DFT results

PET-OMat-S (machine-learned potential) gives ordered Sn$_{0.5}$Ge$_{0.5}$ (C2/m) a wavenumber of the lowest-lying optical phonon at the Brillouin zone centre (negative if imaginary) of 41.16 cm⁻¹.